DFT results

The reaction HfCl4 → HfCl3* + Cl* at a full inhibitor layer of hexanethiol (bound by HexSH + OH* → C6H13S* + H2O; 4.2 per nm²), less one molecule per cell, on amorphous HfO2 with 6.7 OH per nm² (1.19 nm² cell, gas at 10 Pa) was studied in transition-state theory on r2SCAN+rVV10 (remark: not checked against measurements; an unconfirmed saddle; one patch of a glass that a learned potential made; with estimated vibrations), where its log10 of the prefactor of the reaction from the adsorbed state in s⁻¹ at 250 °C equals 12.3 and its log k (base 10, k in s⁻¹) for the surface reaction from the adsorbed state at 250 °C equals 1.5.
Within PBE0-D3(BJ)/SMD//B3LYP-D4, Si–H scission in Si native oxide by H3PO4(aq) (cluster model: Si(OSiH3)3-H) (extra explicit waters: 3, etchant: 1 M, mechanism: associative) (remark: this method missed its lab check; the change with temperature is unreliable) is found to have a log10 of the per-bond transition state theory rate in s⁻¹ at 80 °C in 1 M etchant of -3.5 and a log10 of the per-bond transition state theory rate in s⁻¹ at 160 °C in 1 M etchant of -2.7.
Within optB88-vdW//r2SCAN+rVV10, tricarbonyl(trimethylenemethane)ruthenium adsorbed on a full inhibitor layer of acetic acid (bound by AcOH + OH* → C2H3O2* + H2O; 3.4 per nm²), less one molecule per cell, on amorphous WO3 with 4.1 OH/nm² (model of the native oxide on W) (simulation cell cross-section 1.46 nm²) (remark: not checked against measurements; one patch of a glass that a learned potential made) is found to have a ΔE_ads for the molecularly adsorbed state (negative = stable) of -0.95 eV.
Within BEEF-vdW on rev-vdW-DF2 geometries, an ordered monolayer of the thiol C10H5F17S (R-SH → RS* + ½ H2, R = 1H,1H,2H,2H-perfluorodecyl) on clean silver (111) surface (packing density 2.32 molecules/nm², 1 per supercell) (remark: this kind of calculation missed its lab check; without the metal adatoms that real thiolates bind; such changes were mostly too negative) is found to have a ΔWF upon coating of 0.43 eV.
La-doped polar orthorhombic ZrO2 (Pca2₁) with La on 6.25% of cation sites and charge-compensating vacancies on 1.56% of O sites ((001) film, ε_xx = ε_yy = -3%, single SQS cell (Zr30La2O63)) was studied in r2SCAN+rVV10 (remark: not checked against measurements), where its a-axis length equals 5.141 angstrom, its lattice parameter b equals 4.934 angstrom and its lattice constant c equals 5.244 angstrom.
Within HSE06 on r2SCAN geometries, a Ga atom (bonded to 4 O; 2.62 Å from the defect) at interstitial H (charge +1; as a hydroxyl; nearest metals Zn at 2.5 Å, In at 2.6 Å, Ga at 2.6 Å, In at 3.3 Å and Ga at 3.4 Å) in amorphous In-Ga-Zn oxide (In:Ga:Zn = 4:2:3) (remark: such values missed their lab check; a learned potential made the glass; includes a lasting rearrangement of the glass) is found to have a ⁷¹Ga QCC (C_Q) of 19.7 MHz.
Within B2GP-PLYP-D3(BJ)//ωB97X-D3(BJ), gaseous TaO(NH2)3 (name: triamidooxotantalum) (remark: not checked against measurements) is found to have a first adiabatic ionization energy of 8.92 eV.
A surface Ru atom (bonded to H and 9 Ru; level with the adsorbate-free surface's top heavy atom; one of 3 alike) beside reacted HBr (split into Br (on Ru) and H (on Ru)) on bare Ru(0001) surface (θ = 0.99 nm⁻²) was studied in r2SCAN+rVV10 (remark: other products may be lower), where its Ru–H bond length equals 1.90 angstrom, its smallest bonded Ru–Ru distance equals 2.58 angstrom and its longest Ru-Ru bond distance equals 2.73 angstrom.
Within ωB97M-V/SMD//B3LYP-D4 with 12 explicit outer waters and a learned potential's vibrations, the aqueous conversion of [TaF5(H2O)2] (capped trigonal prismatic, singlet) to [TaF5(H2O)] (octahedral, singlet) (atom balance closed with H2O(liq)) (remark: not checked against measurements; unsure by about 10 kJ/mol) is found to have a standard Gibbs energy change (ΔG°, 25 °C) of 9.0 kJ mol⁻¹.
Within r2SCAN with HSE06 band edges, Cr on Ga's site in wurtzite GaN [P63mc] (remark: this method missed its lab check) is found to have a lowest stable charge state of 0.00 e.
Within hybrid DFT (HSE06), N at the O position (N_O) in ZnGaInO4 [P2/m] (Ga and Zn ordered in rows, charge +1, spin 1, on the O site with 2 Ga and 2 Zn at a mean 1.99 Å, about Cs symmetry, nucleus: Ga with 4 O at 1.87 to 2.19 Å and 1 N at 1.95 Å, 1.95 Å from the atom with the most spin) (remark: this charge is never the stable one) is found to have a ⁶⁹Ga quadrupole coupling constant of 12.0 MHz, an asymmetry parameter η of 0.66, a ∫(ρ↑ − ρ↓) dV over the atom's Voronoi cell of -0.007 electrons, a PAW-sphere s spin population of the atom of -0.010 electrons, a local p-channel spin population (PAW-sphere projection) of -0.016 electrons and an atomic d spin population ρ_d (PAW sphere) of 0.008 electrons.
Within transition-state theory on ωB97M-V//r2SCAN+rVV10, (cyclopentadienyl)trimethoxohafnium adsorbed on hydroxylated monoclinic ZrO2(-111), with 4.5 bridging OH per nm² (1.33 nm² cell, gas at 10 Pa) (remark: not checked against measurements; includes a rearrangement of the surface) is found to have a log10 of the equilibrium fractional coverage of the molecular (non-dissociated) precursor state at 250 °C, ignoring its reactions of 0.0.
Within HISS, an O vacancy with added H near the interface of amorphous Al2O3 on amorphous InGaZnO4 (6.6 Å into the amorphous InGaZnO4 from interface 2) (remark: one site in one model; a lower structure may be missing; the passivant doesn't stay bonded at the defect; includes a wider rearrangement of the stack; not checked against measurements) is found to have a H binding energy at fixed charge state q = +2 (free-atom reference, positive = bound) of 2.07 eV, an E_bind of H (isolated-atom reference, positive = stable against loss of the atom), E_F at the amorphous InGaZnO4 VBM of 6.26 eV and a binding energy with respect to atomic H (positive = exothermic binding) at E_F = E_V + E_g/2 of amorphous InGaZnO4 of 4.49 eV.
Zr on Sb's site in rhombohedral Sb2Te3 [R-3m] was studied in r2SCAN+rVV10 with HSE06 band edges + a hydrogenic model with r2SCAN's band mass (remark: an unsure finite-size correction; spin-orbit coupling matters here, and is left out; less sure for a partly filled d or f shell; this method missed its lab check), where its charge-state transition level (+/0) referenced to the VBM equals 0.43 eV and its charge-state transition level (+/0) under the CBM equals 0.00 eV.
Within r2SCAN+rVV10//rev-vdW-DF2, the reaction Hf(N(CH3)2)3(NH2)* → Hf(N(CH3)2)2(NH2)* + N(CH3)2* on Hf/N-terminated HfN(100) (remark: this method puts whole depositions too far uphill; the program warned about an electronic state) is found to have a ΔE_rxn (species adsorbed separately) of 0.58 eV.
(2,4-dimethylpentadienyl)(ethylcyclopentadienyl)ruthenium adsorbed on a full inhibitor layer of acetylacetone (enol) (bound by Hacac + NH2* → C5H7O2* + NH3; 3.4 per nm²) on amorphous Si3N4 surface with 4.3 NH2 nm⁻² and 4.3 NH nm⁻² (simulation cell cross-section 1.16 nm²) was studied in transition-state theory on r2SCAN+rVV10 (remark: not checked against measurements; one patch of a glass that a learned potential made; the slab has a lower form; with estimated vibrations), where its Arrhenius E_des for intact molecular desorption at 250 °C equals 0.63 eV, its log10 of the desorption prefactor of the molecularly adsorbed species in s⁻¹ at 250 °C equals 18.9, its 150 °C rate constant for desorption as the intact molecule, as log10(k/s⁻¹) equals 11.3 and its 250 °C rate constant for desorption as the intact molecule, as log10(k/s⁻¹) equals 12.8.